Q: What does PBEsol+D3 give for Cd2Mg3ZnTe6 in P1?
A: The V/N is 32.2 A^3/atom.